Calculated properties

[HSE] CrNbO₆Ti (P312, #149), wavelength: 193: n(193 nm, HSE06) = 2.18, HSE06 birefringence at 193 nm = 0.020
[HSE] Tl3MoF6 (C2/m), wavelength: 193: n(193 nm, HSE06) = 1.98, HSE06 birefringence at 193 nm = 0.567
[HSE] 3R-AgO₂Sc, wavelength: 193: n(193 nm, HSE06) = 1.78, HSE06 birefringence at 193 nm = 0.266
[HSE] SrTiO₃ (strontium titanate) (R-3c, #167), wavelength: 193: n(193 nm, HSE06) = 2.20, HSE06 birefringence at 193 nm = 0.013